First-principles data

Formula & Space group & Functional & Result \\
\hline
trigonal Rb$_2$BaPo$_2$ & P$\bar{3}$m1 & r²SCAN & volume 50.1 Å³/atom \\
monoclinic BaSeF & C2/m & HSE06 & theoretical least direct gap 2.77 eV \\
hexagonal PaIr$_2$Ga & P6$_3$/mmc & PBEsol, at 300 K with vibrations & volume at 300 K with vibrations by PBEsol 17.93 Å³ per atom \\
triclinic O$_2$H$_4$SeBr$_2$ & P1 & PET-MAD, harmonic (on a structure that the potential relaxed and DFT didn't) & lowest optical phonon at Γ (negative if imaginary) by a learned potential 55 cm⁻¹; highest phonon at Γ without the LO shift by a learned potential 3687 cm⁻¹; lowest phonon among the waves that double the cell (negative if imaginary) by a learned potential -14 cm⁻¹; top of the phonon spectrum by a learned potential 3698 cm⁻¹ \\